Calculated properties

Crystal; Functional; ε(+/−) depth [eV]; Correlation energy (U) [eV]
C in Al48N48 at +1% strain; VASP (PBEsol, Makov-Payne); 1.04; 0.0596